Computed values

formula  theory  remark  distance to the nearest Co atom (at its lowest site) [Å]  height above the clean surface's outermost atom (at its lowest site) [Å]  Bader charge (at its lowest site) [e]  magnitude of its Hirshfeld spin moment (at its lowest site) [μB]
single Ru adatom on S-covered Co(0001) (θ_S = 0.25 ML)  RPBE  the added element's arrangement is assumed  2.34  0.24  0.26  1.58